formula, symmetry, case, theory, remark, heat of formation [eV atom⁻¹], experiment
Ca2AgSn, "Amm2, no. 38", -, revPBE+D3(BJ), doubtful: it includes the strain energy of another functional's geometry, -0.49, -
Hf2WTiO8, Cmmm, -, DFT (LDA), -, -3.30, -
MgZnSnGeO6, "R3, no. 146", -, PW91, doubtful: it includes the strain energy of another functional's geometry, -1.83, -
SnGe5Si2, "P3m1, no. 156", "ordered, space group P3m1, 10% unlike pairs", AM05, -, 0.06, -
Nb3MoN4, "P-6m2, no. 187", -, RPBE, doubtful: it includes the strain energy of another functional's geometry, -0.96, -
Cs2NaGaCl6, "P4/mmm, no. 123", -, DFT-PBEsol, -, -1.63, -
yttrium orthoaluminate (YAlO3), "R-3c, no. 167", -, DFT-r2SCAN, doubtful: it includes the strain energy of another functional's geometry, -3.68, "YAlO3 (perovskite, Pnma): formation enthalpy -1813.4 kJ/mol (298 K)"
Ta3CB2, "Amm2, no. 38", -, DFT-r2SCAN, -, -0.40, -
Pd4GeSi, "P-6m2, no. 187", -, DFT-PBE, -, -0.44, -
Mg2Sn3O5, "I-4m2, no. 119", -, MACE-MPA-0 (machine-learned potential), -, -1.74, -
Hf2N2O, P-1, -, DFT-PBEsol, -, -2.29, -
TiMoN2, "P6_3/mmc, no. 194", -, DFT-PBEsol, doubtful: it includes the strain energy of another functional's geometry, -1.12, -
Co3NiSi8, "Pm-3m, no. 221", -, DFT-PBEsol, -, -0.58, -
Sr2HfZrO6, "P4/mmm, no. 123", -, SevenNet-l3i5 (machine-learned potential), -, -3.28, -
PtNiCo2, "P4mm, no. 99", -, DFT-r2SCAN, doubtful: it includes the strain energy of another functional's geometry, -0.04, -
palladium diselenide (PdSe2), "Pbca, no. 61", -, DFT-PBEsol, doubtful: it includes the strain energy of another functional's geometry, -0.29, -